With r2SCAN meta-GGA, we obtain for RbNaO (rubidium sodium oxide) (F-43m) a median optical excitation energy of 6.512 eV.

With SCAN, we obtain for SrMg2Sb2 (I4/mmm) a median optical excitation energy of 3.311 eV.

Calculations on Rb2NaAsCl6 (Fm-3m) with TASK yield a median optical excitation energy of 10.58 eV.

Calculations on YSeCl (F-43m) with G0W0+BSE yield a median optical excitation energy of 5.700 eV.

With mBJ, we obtain for RbK2OCl (P4/mbm) a median optical excitation energy of 12.34 eV.

With WC, we obtain for PbBiO2I (lead bismuth oxyiodide) (I4mm) a median optical excitation energy of 4.863 eV.

Calculations on NaBC (P63/mmc) with r2SCAN meta-GGA yield a median optical excitation energy of 3.575 eV.

With HSE06 hybrid DFT, we obtain for 2H-YCuO2 (P63/mmc) a median optical excitation energy of 9.008 eV.

With mBJ, we obtain for Mg5CdO6 (magnesium cadmium oxide) (P-6m2) (in the unit cell of Mg5ZnO6) a median optical excitation energy of 13.37 eV.

With GGA-PBEsol, we obtain for NaIO3 (Pmn21) a median optical excitation energy of 5.808 eV.

With HSE06+BSE, we obtain for intermetallic MgHfIrAl (F-43m) a median optical excitation energy of 3.726 eV.

With HSE06+BSE, we obtain for Li2SrPbAs2 (lithium strontium lead arsenide) (P-3m1) (in the unit cell of Li2SrPbSb2) a median optical excitation energy of 2.014 eV.

With MVS, we obtain for KCaSb (potassium calcium antimonide) (P4/nmm) a median optical excitation energy of 4.292 eV.

Calculations on LuSeCl (F-43m) with AM05 yield a median optical excitation energy of 5.666 eV.

Calculations on SnSe2 (tin diselenide) (R-3m) with r2SCAN+D3(BJ) yield a median optical excitation energy of 4.829 eV and a total energy relative to the octahedrally coordinated 1T polytype of 5.80 meV/atom.

With M11-L, we obtain for KBiS2 (potassium bismuth sulfide) (P-3m1) a median optical excitation energy of 4.653 eV.